PBE run on AlB2-type YB2 (P6/mmm), (11-20) surface, 9.8 Å film finished: density of states within about 0.2 eV of the Fermi level = 0.485 states/eV per atom
rVV10 run on InGaNSb (Cm), sheet, 1 layer (remark: doubtful) finished: density of states within about 0.2 eV of the Fermi level = 0.211 states/eV per atom
r2SCAN run on TiO, (10-11)-cut slab, roughly 7 Å in thickness, outermost O sites occupied by N finished: density of states within about 0.2 eV of the Fermi level = 0.298 states/eV per atom, spin polarisation near the Fermi level = -5.59 %, largest spin moment on one atom = 0.225 μB
PBEsol run on Cr2In(1 1 0) (I4/mmm, no. 139), 10.6 Å thick finished: density of states within about 0.2 eV of the Fermi level = 0.993 states/eV per atom